First-principles data

| formula | space group | system | theory | remark | result |
|---|---|---|---|---|---|
| cubic Sc2O3 | Ia-3 | F on O's site next to Si on Sc's site | hybrid DFT (HSE06) | - | binding energy (positive if they attract) (F_O(+1) + Si_Sc(+1) → F_O–Si_Sc(+2)) 0.20 eV; binding energy (positive if they attract) (F_O(+1) + Si_Sc(-1) → F_O–Si_Sc(0)) 0.97 eV; binding energy (positive if they attract) (F_O(-1) + Si_Sc(-1) → F_O–Si_Sc(-2)) 1.06 eV |
| monoclinic Ga2O3 | - | In dopant on a Ga site neighboring interstitial Ga | hybrid DFT (HSE06) | - | transition level above valence band (+3/+1) 3.54 eV; transition level below conduction band (+3/+1) 0.65 eV |
| rhombohedral CaY2ZrO6 | R3 | Ca vacancy defect | r²SCAN with HSE06 band edges | further charges may be stable | transition level above valence band (-1/-2) 1.76 eV; transition level below conduction band (-1/-2) 4.47 eV |
| monoclinic InGaZnO4 | P2/m | Li dopant on a Zn site neighboring an In vacancy defect, ordered alloy structure | hybrid DFT (HSE06) | Li_Zn–v_In(+1) can rearrange into a lower defect; the host may rearrange around Li_Zn–v_In(+1); a lower state of Li_Zn–v_In(+1) may be missing; Li_Zn–v_In can rearrange into a lower defect; the host may rearrange around v_In(0) | binding energy (positive if they attract) (Li_Zn(+1) + v_In(0) → Li_Zn–v_In(+1)) 1.09 eV |
| HfRh0.5Co0.5 | Pm-3m | random solid solution | DFT (r2SCAN) | - | volume 16.7 Å³ per atom |
| trigonal Ba3ZnNb2O9(10-10) | P-3m1 | terminated by a half layer of BaZnO, with 2 O beneath, from the bulk band edges | DFT (r2SCAN) | - | ionization energy 5.22 eV |
| cubic Zn2Ti3O8 | P4_332 | F dopant on an O site, Wyckoff 24e, x = 0.11, y = 0.14, z = 0.39 | r²SCAN with HSE06 band edges | further charges may be stable | emission width at 300 K (hole capture at charge 0) 0.61 eV |
| C15H13F | Cc | H vacancy, site 4a at 0.3 0.29 0.17, in equilibrium with the phases into which the crystal would decompose | r²SCAN+rVV10 with HSE06 band edges | further charges may be stable | formation energy with Fermi level in mid gap 1.04 eV |